Task: estimate the RPBE//rev-vdW-DF2 result for the decomposition of surface-bound HCOOH to surface-bound CHOH and O on Mo(110) with 5.3 coadsorbed I atoms per nm² (cell cross-section 1.12 nm^2) (remark: any barrier to entering the layer is left out).
Answer: energy of the transition state relative to the gas-phase reactant 0.50 eV